At the r2SCAN level, trigonal potassium hexafluorogermanate (K2GeF6) (P-3m1, No. 164) shows a theoretical density of 3.50 g/cm3, an E_hull (compound itself excluded from the hull) of -67 meV per atom and a cohesive energy per atom of 4.21 eV per atom. When K2GeF6 (P-3m1) is measured, the density is 3.32 g/cm³.